First-principles data

Within PBE, Ni₄FeRu₃ (R3̄m) (P = 2.5 GPa) is found to have a net moment of 0.5 μB per atom.
Within PBE+U, La₄TlCoO₈ (Cmmm) is found to have a net moment of 0.2 μB per atom.
Tl₂MnNb₆O₁₈ (P3̄m1) was studied in r²SCAN, where its net moment equals 0.1 μB per atom.
Within revPBE, RuNbO₄ (Cmmm) ((100)-plane biaxial strain: +2.4%) is found to have a net moment of 0.0 μB per atom.